Calculated properties

Calculations on gaseous CoS⁺ (quintet, cation of: cobalt monosulfide) with B2GP-PLYP-D3(BJ)//ωB97X-D3(BJ) (remark: the triplet is spin-contaminated, so the true gap may differ much) yield an electronic energy difference (triplet minus quintet) of 0.86 eV.
With LAK with a full core hole on r2SCAN geometries, we obtain for an O atom (neighbours Zn at 1.95 Å (which has 3 O), Zn at 1.98 Å (4 O), In at 2.09 Å (5 O), In at 2.13 Å (6 O); 2.78 Å from the defect) at an O vacancy (charge 0; the missing O was bonded to 2 In and 2 Zn; nearest metals Zn at 1.6 Å, In at 2.0 Å, Zn at 2.2 Å, In at 2.6 Å and Zn at 2.7 Å) in amorphous In-Zn oxide (In:Zn = 1:3) (1 eV broadening, energy scale calibrated to ZnO's measured peak) (remark: not checked against measurements; a learned potential made the glass; it may ionize in a larger cell) an absolute height of the 1st of 2 peaks in the oxygen K-edge absorption spectrum of 0.75 Mb and an absolute height of the 2nd of 2 peaks in the oxygen K-edge absorption spectrum of 1.08 Mb.
Calculations on the reaction N-H* + AlMe2(OiPr) → N-AlMe(OiPr)* + CH4 (first ligand exchange) on AlN(10-10) with full NH2 coverage of the surface Al sites and full H coverage of the surface N sites (one per site) (0.93 nm² cell) with r2SCAN+rVV10 (remark: not checked against measurements) yield a reactant adsorption energy (negative if bound) of -1.78 eV and a reaction energy for the lowest-energy site found, between separated reactants and separated products of -2.97 eV.
Calculations on an O atom (bonded to 2 In and 1 Ga; 2.78 Å from the defect) at interstitial H (charge +1; as a hydroxyl; nearest metals Ga at 2.4 Å, Ga at 2.5 Å, Ga at 2.5 Å, Ga at 2.7 Å and In at 3.2 Å) in amorphous In-Ga-Zn-O (In:Ga:Zn = 1:3:2) with LAK on r2SCAN geometries (remark: such values missed their lab check; a learned potential made the glass) yield a ¹⁷O QCC (C_Q) of 3.76 MHz.
With scalar-relativistic CCSD(T), we obtain for an isolated neutral Ge–Pb atom pair (lowest electronic state found, relative to the separate atoms) (remark: not checked against measurements; lacks spin-orbit coupling, which matters here) a potential energy of interaction with the atoms 1.1 Å apart of 136.4 eV, a potential energy of interaction with the atoms 1.2 Å apart of 85.76 eV, a potential energy of interaction with the atoms 1.3 Å apart of 54.38 eV, a potential energy of interaction with the atoms 1.4 Å apart of 34.52 eV, a potential energy of interaction with the atoms 1.5 Å apart of 21.72 eV and a potential energy of interaction with the atoms 1.6 Å apart of 13.37 eV.
Calculations on an M-phase (P21/c) ZrO2 (001) film with 6 layers of metal ions and vacuum on both sides (with 2 H2O taken up on each face per 27 Å² cell) with PBEsol on r2SCAN+rVV10 geometries (remark: not checked against measurements) yield an energy measured from the monoclinic (P21/c) bulk and a reservoir of free H2O at 0 K of -38.2 meV per cation.
With HSE06-D3(BJ)//r2SCAN+rVV10, we obtain for the ligand transfer F* + SiCl2(CH3)2 → Cl* + SiFCl(CH3)2, which hands Cl to a top La atom (originally bonded to 9 F) on LaF3(0001) (1.33 nm² cell) (remark: not checked against measurements; other bonds change too) an energy of reaction between the separated reactants and the separated products of -0.62 eV, an energy of the adsorbed product state with respect to the separated reactants of -1.47 eV and a desorption energy (E_des) of the gas-phase product of 0.86 eV.
Calculations on the aqueous conversion of [Ni(C4H4O5)(H2O)5] (octahedral, triplet, ligand bound by 1 carboxyl O, protonated at alcohol O) to [Ni(C4H4O5)(H2O)3] (octahedral, triplet, ligand bound by 1 alcohol OH and 2 carboxyl O, protonated at coordinated alcohol O) (balanced by liquid water; ligand, in any protonation state: L-malate) with PBE0-D3(BJ)/SMD//B3LYP-D4 with no outer waters (remark: not checked against measurements) yield a standard Gibbs free energy change at 25 °C of -10.9 kJ/mol.
With ωB97M-V/SMD//B3LYP-D4, we obtain for the aqueous oxidation of the Si-Si bond of SiH2(OH)-SiH2PH2 (a cluster model of phosphorus-doped silicon) by HO2⁻ (3 further explicit waters, etchant at 1 mol/L, multistep oxidation) (remark: this method missed its lab check; the change with temperature is unreliable) a maximum Gibbs energy rise from the reactants or any minimum to a later transition state at 80 °C of 34.1 kJ/mol and a base-10 logarithm of the per-bond Eyring rate in s⁻¹ at 80 °C and an etchant concentration of 1 mol L⁻¹ of 7.8.
Calculations on gaseous SiHClBrI⁺ (doublet, cation of: bromochloroiodosilane) with ωB97X-D3(BJ) yield a Hirshfeld ρs(H) of 0.00, a Hirshfeld ρs(Cl) of 0.00, a Hirshfeld ρs(Br) of 0.30 and a Hirshfeld ρs(I) of 0.69.
With rev-vdW-DF2, we obtain for a parallel vdW bilayer with the lower MoS2 layer on AbA sites and the upper WS2 layer on CaC sites (sites lettered from the bottom, anions in capitals, strained to a common lattice) (remark: not checked against measurements; sensitive to the choice of valence shells) an E − E(AbA BcB) of -0.99 meV per unit cell and a vertical distance between the nearest atomic planes of adjacent layers of 3.034 Å.
With HSE06, we obtain for the (C_{O} + H_{i}) complex in alpha-quartz silica (net spin 0 μB at charge +1 and 1 μB at charge 0) an ε(+/0) − Ev of 1.60 eV and an Ec − ε(+/0) of 6.22 eV.